Simulation summary

Q: What does PBE0-D3(BJ)//ωB97X-D3(BJ) give for the gas-phase dissociation CFClBrI → CFClI + Br (remark: not checked against measurements)?
A: The bond dissociation energy at 0 K is 2.40 eV.

Task: estimate the PBE0-D3(BJ)//ωB97X-D3(BJ) result for the gas-phase DEA reaction RuClBr3 + e⁻ → RuBr3 + Cl⁻ (remark: not checked against measurements).
Answer: thermochemical threshold energy at 0 K -1.00 eV

Task: estimate the RPBE-D3//r2SCAN+rVV10 result for atomic Cl adsorbed on α-cristobalite SiO2(101) with 4.9 OCH3 per nm² (coverage 0.61 per nm²) (remark: not checked against measurements; at best metastable, as a reacted form is lower in r2SCAN+rVV10).
Answer: adsorption energy (negative if bound) -0.66 eV and adsorption energy (against half a free Cl2 molecule) 0.64 eV

Q: What does r2SCAN+rVV10 give for a C-for-Ge substitution (CGe) in Ge4Se3S in #2 (an ordered alloy, on the 2i site with 3 Se neighbours at a mean 2.55 Å)?
A: The Bader charge of the C atom (defect charge +2) is -0.62 e, the Bader charge of the C atom (defect charge +1) is -0.59 e and the Bader charge of the C atom (defect charge 0) is -0.49 e.

Q: What does a mean-field microkinetic model on rev-vdW-DF2 (worse than guessing on published processes) give for thermal ALD of Ir on Ir(111) using Ir(EtCp)(COD) and CH3CH2OH (doses: 10 Pa for 2 s then 100 Pa for 10 s, with 5 s purges, cod: 1,5-cyclooctadiene) (remark: this model missed its lab check; the model has no sink for the precursor's carbon, so any that stays limits growth; no growth of Ir, with solid C favoured; that may be false, as this functional puts deposition too far uphill)?
A: The net Ir growth per cycle (100 °C) is 0.00 atoms/nm², the net Ir growth per cycle (200 °C) is 0.00 atoms/nm², the net Ir growth per cycle (300 °C) is 0.00 atoms/nm² and the net Ir growth per cycle (400 °C) is 0.00 atoms/nm².

Task: estimate the r²SCAN result for interstitial O in amorphous InGaZnO4 of low density (5.53 g/cm³) (at a site where it rests at charge 0 as a peroxide ion, with O bonded to Ga at 1.86 Å, and O bonded to Zn at 2.12 Å, Zn at 2.14 Å, In at 2.22 Å, Fermi level at the conduction band minimum, against ½O2) (remark: a learned potential made the glass; not checked against measurements, and a related check on crystals missed; a single hole may be bound too weakly; one site in one model).
Answer: formation energy (charge -1) 0.27 eV

Q: What does PBE0-D3(BJ) give for gaseous MoOBr?
A: The energy of the broken-symmetry doublet relative to the quartet is 47.4 kJ/mol.

Q: What does ωB97X-D3(BJ) give for gaseous SbClBr (name: bromochloroantimony)?
A: The Hirshfeld charge on the Sb atom is 0.33 e, the Hirshfeld charge on the Cl atom is -0.18 e, the Hirshfeld charge on the Br atom is -0.15 e, the Hirshfeld spin population on the Sb atom is 0.83, the Hirshfeld spin population on the Cl atom is 0.08 and the Hirshfeld spin population on the Br atom is 0.09.

Task: estimate the ωB97X-D3(BJ) result for gaseous WF (name: tungsten monofluoride).
Answer: zero-point energy 0.039 eV and harmonic wavenumber 637 cm-1

Task: estimate the r2SCAN + T-matrix and Boltzmann transport result for an interstitial Si atom (Si_i) in diamond-cubic Ge (neutral, 1e20 defects/cm³) (remark: this method missed its lab check).
Answer: mean phonon-defect scattering rate from the force-constant change alone (0.5 THz) 0.11 ns⁻¹, mean phonon-defect scattering rate from the force-constant change alone (1 THz) 2.9 ns⁻¹, mean phonon-defect scattering rate from the force-constant change alone (1.5 THz) 99 ns⁻¹, mean phonon-defect scattering rate from the force-constant change alone (2 THz) 100 ns⁻¹, mean phonon-defect scattering rate from the force-constant change alone (3 THz) 86 ns⁻¹ and mean phonon-defect scattering rate from the force-constant change alone (4 THz) 42 ns⁻¹

Task: estimate the GGA-PBEsol result for interstitial O at the (011) twin grain boundary in C54-phase TiSi2 (one solute atom per 1.13 nm², with a the shortest axis and c the longest) (remark: not checked against measurements).
Answer: Rice-Wang change in the work of separation per solute atom (negative if embrittling) (solute at its most stable site on either fracture surface) -3.07 eV

Q: What does PBEsol (partly with r2SCAN force constants) + T-matrix and Boltzmann transport give for V on C's site in 4H-SiC in P63mc (4H polytype, quasi-cubic (k) C site, neutral, 3 unpaired electrons, V relaxed off the site, like an interstitial beside a vacancy, averaged over directions) (remark: the same calculation in r2SCAN missed its lab check; leaves out scattering by the defect's spin or reorientation; from a small supercell, whose images affect the defect strongly)?
A: The lattice thermal conductivity at 300 K (1e17 defects/cm³) is 423 W/(m K), the lattice thermal conductivity at 300 K (1e18 defects/cm³) is 404 W/(m K), the lattice thermal conductivity at 300 K (1e19 defects/cm³) is 308 W/(m K) and the lattice thermal conductivity at 300 K (1e20 defects/cm³) is 155 W/(m K).